WNi3 intermetallic in P63/mmc by MACE-MPA-0 (machine-learned potential) => lowest zone-center optical phonon frequency (negative if imaginary) 79.81 1/cm
indium gallium aluminum nitride (InGaAl2N4) in P-42m, biaxial ε∥ = +1.6%, (110) plane by DFT (PBEsol) => lowest zone-center optical phonon frequency (negative if imaginary) 153.6 1/cm, average lattice thermal conductivity at room temperature 73.63 W/(m·K), in-plane (⊥ c) lattice thermal conductivity at room temperature 79.98 W/(m·K), c-axis component of the lattice thermal conductivity tensor at room temperature 60.92 W/(m·K), κl,avg (300 K, no isotope scattering) 74.90 W/(m·K)
3R-niobium(IV) sulfide, under +3% shear between [11-20] and [0001] by rVV10 => lowest zone-center optical phonon frequency (negative if imaginary) 201.3 1/cm
gold aluminum sulfide (AuAlS2) in P2/c, under uniaxial strain of +2.25% in the [001] direction, other dimensions fixed by HSE06 hybrid DFT => lowest zone-center optical phonon frequency (negative if imaginary) 45.46 1/cm
Ag2GaAlO4 in P-3m1 by r2SCAN meta-GGA => lowest zone-center optical phonon frequency (negative if imaginary) 56.16 1/cm, average lattice thermal conductivity at room temperature 27.97 W/(m·K), in-plane (⊥ c) lattice thermal conductivity at room temperature 28.72 W/(m·K), c-axis component of the lattice thermal conductivity tensor at room temperature 26.46 W/(m·K), κl,avg (300 K, no isotope scattering) 28.41 W/(m·K)
magnesium cadmium zinc sulfide (MgCdZn2S4) in I-42m, -1.5% strain applied along the [110] axis by DFT (PBEsol) => lowest zone-center optical phonon frequency (negative if imaginary) 72.61 1/cm, mean electronic dielectric constant ε∞ 5.597, static refractive index n(0) averaged over directions 2.366
wurtz-stannite CdAg2SiS4, biaxial ε∥ = +1.2%, (010) plane by r2SCAN meta-GGA => lowest zone-center optical phonon frequency (negative if imaginary) 32.86 1/cm, mean electronic dielectric constant ε∞ 5.769, static refractive index n(0) averaged over directions 2.402
cadmium gallium bismuth oxide (Cd2GaBiO6) in R3 by r2SCAN meta-GGA => lowest zone-center optical phonon frequency (negative if imaginary) 94.89 1/cm
Bi2STeSe in P2/m by rVV10 => lowest zone-center optical phonon frequency (negative if imaginary) 36.48 1/cm
ZnBaAsI in R-3m by PET-OMat-S+D3(BJ) (machine-learned potential) => lowest zone-center optical phonon frequency (negative if imaginary) 23.39 1/cm
InGaBP3 in P63mc, -1% biaxial strain in the (0001) plane by r2SCAN meta-GGA => lowest zone-center optical phonon frequency (negative if imaginary) 42.32 1/cm
HfPdAgAl in F-43m by DFT-LDA => lowest zone-center optical phonon frequency (negative if imaginary) 107.5 1/cm
Ba2AgCu in R3m, -3% biaxial strain in the (11-20) plane, other dimensions held by DFT (PBEsol) => lowest zone-center optical phonon frequency (negative if imaginary) 49.63 1/cm
Hf2V3Mn in R-3m by HSE06 hybrid DFT => lowest zone-center optical phonon frequency (negative if imaginary) 149.0 1/cm
SrB2SiS6 in P1 by r2SCAN meta-GGA => lowest zone-center optical phonon frequency (negative if imaginary) 75.49 1/cm, mean electronic dielectric constant ε∞ 5.444, static refractive index n(0) averaged over directions 2.333
L12 trinickel aluminide, -1% strain applied along the [001] axis by PET-OMat-S (machine-learned potential) => lowest zone-center optical phonon frequency (negative if imaginary) 205.1 1/cm
Sc2O2BrI in P4mm by rev-vdW-DF2 => lowest zone-center optical phonon frequency (negative if imaginary) 38.72 1/cm
VPt in P4/mmm, +1.5% biaxial strain in the (100) plane by PET-OMat-S (machine-learned potential) => lowest zone-center optical phonon frequency (negative if imaginary) 150.3 1/cm
In2NP in P3m1, +1.5% biaxial strain in the (0001) plane, other dimensions held by DFT (PBEsol) => lowest zone-center optical phonon frequency (negative if imaginary) 42.42 1/cm
Hf4W in I4/m by r2SCAN meta-GGA => lowest zone-center optical phonon frequency (negative if imaginary) 52.47 1/cm
B1 hafnium(IV) carbide, biaxial ε∥ = +2%, (111) plane by r2SCAN meta-GGA => lowest zone-center optical phonon frequency (negative if imaginary) 379.9 1/cm
cobalt digermanide in Cmce, +1.5% (001) biaxial strain, out-of-plane dimension fixed by DFT (PBEsol) => lowest zone-center optical phonon frequency (negative if imaginary) 107.5 1/cm
Zn2Mg2STe3 in Pmm2, +3% strain applied along the [100] axis by r2SCAN+D4 => lowest zone-center optical phonon frequency (negative if imaginary) 49.92 1/cm, mean electronic dielectric constant ε∞ 5.997, static refractive index n(0) averaged over directions 2.449
TiCr3 in Immm by DFT (PBEsol) => lowest zone-center optical phonon frequency (negative if imaginary) 218.1 1/cm